First-principles data

crystal & symmetry & theory & incompressibility [GPa] \\
\hline
AlNb2N & P63/mmc, hexagonal & DFT-PBEsol & 207 \\
CuAgY2 & P4/mmm, tetragonal & DFT-PBEsol & 77 \\
Al5Sb2As3 & Cm & PET-OMAD-S (machine-learned potential) & 59 \\
Ca2SrBaP2O & I4mm, tetragonal & MACE-MPA-0 (machine-learned potential) & 54 \\
ScZr4Cd & Cmmm & DFT-PBEsol & 85 \\
PdPtNb2 & P4/mmm, tetragonal & DFT-PBEsol & 235 \\
ZnAgAu2 & R-3m, rhombohedral & DFT-PBEsol & 142 \\
PbSi7C8 & F-43m, cubic & vdW-DF2 & 167 \\